Calculated properties

r²SCAN gives tetragonal Ba₃GeO₅ [I4/mcm, tetragonal] a r2SCAN Eg w/o SOC of 3.65 eV.
r²SCAN gives RbNaAgF6 [C2] an effective electron mass at 2° to the [101] direction of 17 m₀.
r²SCAN gives Pd8Cu2Al [C2/m] a colour parameter L* of 83, a colour parameter a* of 1, a CIELAB b* of 4 and a C* (CIELAB color) of 4.
r²SCAN+rVV10 predicts that K4ThPu3Se8 [R-3m] has a spontaneous magnetization of 0.38 T and a spin polarisation P(EF) of 100 %.
r²SCAN predicts that orthorhombic PSc₂Zr [Cmcm, orthorhombic] has a mean Sc Bader volume of 13.2 Å^3, a mean Zr Bader volume of 27.9 Å^3 and a mean P Bader volume of 25.9 Å^3.
r²SCAN+rVV10 gives tetragonal GaI [I4/mmm, tetragonal] a m*_DOS (electrons) of 0.69 m₀, an effective DOS Nc (T = 300 K) of 1.4e+19 per cm³, an energy of the next conduction band above the lowest one of 2.66 eV, an effective mass of holes of 0.37 m₀, a hole DOS effective mass of 0.94 m₀ and a VB effective density of states at room temperature of 2.3e+19 per cm³.
r²SCAN predicts that rhombohedral Nb₂NiV₃ [R3̄m, rhombohedral] has an imaginary part of the dielectric constant due to interband transitions at 0.5 eV of 103, an imaginary part of the dielectric constant due to interband transitions at 0.75 eV of 57, an imaginary part of the dielectric constant due to interband transitions at 1 eV of 40, an imaginary part of the dielectric constant due to interband transitions at 1.25 eV of 42, an imaginary part of the dielectric constant due to interband transitions at 1.5 eV of 38 and an imaginary part of the dielectric constant due to interband transitions at 2 eV of 34.
r²SCAN predicts that tetragonal FeRu₂Ti₃ [P4/mmm, tetragonal] has an elastic tensor component C11 of 406 GPa, an elastic tensor component C12 of 95.0 GPa, an elastic tensor component C13 of 98.0 GPa, an elastic tensor component C33 of 411 GPa, an elastic tensor component C44 of 82.8 GPa and an elastic tensor component C66 of 88.3 GPa.